First-principles data

With LDA, we obtain for a neutral nitrogen vacancy defect (Vac<sub>N</sub>) (next to 6 Sc) in AlSc<sub>2</sub>N<sub>3</sub> [C2/m] (36-atom cell) an average nearest-neighbor outward relaxation at the defect site of 0.059 Å and a largest host-atom relaxation distance of 0.065 Å.

With HSE06@PBE, we obtain for MgZnO2 [P3m1] a calculated maximum gap around the Fermi energy of 3.318 eV and a calculated gap between the highest occupied and lowest unoccupied levels of 3.318 eV. Measurements on Mg0.5Zn0.5O (alloy) find a band gap of 4.5 eV (film, metastable solid solution).